crystal; space group; system; method; result
SnClI; Pnma; Br atom occupying a Cl lattice site, substitution level 1/8; HSE06; "computed largest gap near EF 3.085 eV; computed gap between the highest occupied and lowest unoccupied levels 3.085 eV"
intermetallic PdAu2Cu2Zn2; C2/m; -; PET-OMAD-S (machine-learned potential); frequency of the lowest Γ-point optical mode (negative values denote imaginary frequencies) 65.78 1/cm